formula; symmetry; method; volume [Å^3/atom]
monoclinic CaCuFeLaO6; #7; DFT (r2SCAN); 11.1